Crystal, Space group, Case, Method, Remark, Result, measured
(0001)-oriented 4H-copper surface, P63/mmc, 10.4-Å-thick slab, PBEsol, "doubtful: the k-mesh, or the interpolation on it, may be too coarse", vacuum work function 5.01 eV, "Cu (Fm-3m): work function 4.7 eV (approximate value, photoelectric)"
HfZrS4, C2/m, "two-dimensional structure, 2L", PBE+D3(BJ), -, cleaving energy 0.42 J/m2, -
Ta4CoNi, I422, -, PBE, -, calculated band gap 0.00 eV, -
InAlO3, R32, -, PBEsol, -, second-order elastic constant C44 83.02 GPa; maximum zone-centre vibrational frequency of the computational cell 668.0 cm⁻¹; Hill-averaged Poisson ratio 0.305; aggregate compressional wave velocity V_P 7.347 km s⁻¹; polycrystalline transverse sound velocity 3.892 km s⁻¹; elastic Debye temperature θ_D 589.7 K, -
Sn2AsP, P4/mmm, -, r2SCAN, doubtful: it includes the strain energy of another functional's geometry, mixing energy relative to SnP and SnAs in the Fm-3m structure 13.74 meV atom⁻¹, -
(010)-oriented sodium nitrite surface, Imm2, 5.4-Å-thick slab, LAK, doubtful: it includes the strain energy of another functional's geometry, γ_surf 0.49 J/m2, -
ZnTlGaO4, R3m, "Fe_Zn, 1 out of 4", PBEsol, -, a 3.401 Å; lattice constant c 25.93 Å; ⟨d⟩ from the doped site to its 4 NNs 1.945 Å; relative change in mean atomic volume 0.802 %, -
Sn2GeSiO8, P2/m, -, MACE-MPA-0 (machine-learned potential), -, elastic Debye temperature θ_D 650.8 K, -